First-principles data

LaPd<sub>3</sub> on 3C-SiC(100) | r²SCAN with HSE06 band edges (remark: this method failed its lab check) | Schottky barrier Φ<sub>n</sub> 0.82 eV | Schottky barrier Φ<sub>p</sub> 1.40 eV
HfS<sub>2</sub>/MoO<sub>3</sub> vdW heterojunction | r²SCAN+rVV10 with HSE06 band edges (remark: unreliable, as it has next to no gap; this method failed a lab check: barrier for holes) | valence band offset E<sub>v</sub>(MoO<sub>3</sub>) − E<sub>v</sub>(HfS<sub>2</sub>) -2.485 eV
interface between CoAl(110) and LaAlO<sub>3</sub>(10−10) | r²SCAN+rVV10 | metal–substrate distance 1.81 angstrom
P-3m1 ZrS2(0001) on Cmm2 V2MoO8(010) | r²SCAN+rVV10 with HSE06 band edges | valence band offset E<sub>v</sub>(ZrS<sub>2</sub>) − E<sub>v</sub>(V<sub>2</sub>MoO<sub>8</sub>) 1.16 eV | conduction band offset E<sub>c</sub>(ZrS<sub>2</sub>) − E<sub>c</sub>(V<sub>2</sub>MoO<sub>8</sub>) 0.88 eV
tetragonal CuInSe<sub>2</sub>(110)/tetragonal AlGaAs<sub>2</sub>(100) [zincblende (110)] | r²SCAN+rVV10 with HSE06 band edges (remark: not checked against measurements) | valence band offset E<sub>v</sub>(CuInSe<sub>2</sub>) − E<sub>v</sub>(AlGaAs<sub>2</sub>) -0.11 eV | conduction band offset E<sub>c</sub>(CuInSe<sub>2</sub>) − E<sub>c</sub>(AlGaAs<sub>2</sub>) -1.12 eV
cubic TiC(100)/hexagonal Ba<sub>4</sub>Ta<sub>2</sub>O<sub>9</sub>(0001) stack | r²SCAN+rVV10 with HSE06 band edges (remark: this method failed a lab check: a barrier's change between two metals on one substrate) | Schottky barrier Φ<sub>n</sub> 4.76 eV | Schottky barrier Φ<sub>p</sub> 0.84 eV
BaSi on Si(110), with segregated La | DFT (r2SCAN) | interface energy per unit area 0.14 J/m2
interface between Bi(0001) and KCl(001) | r²SCAN+rVV10 (remark: this method failed a lab check: a work of adhesion's change between two substrates) | work of interfacial separation per unit area 0.18 J/m2 | work of adhesion W<sub>ad</sub> (at most 2γ_metal) 0.18 J/m2 | equilibrium contact angle 116 °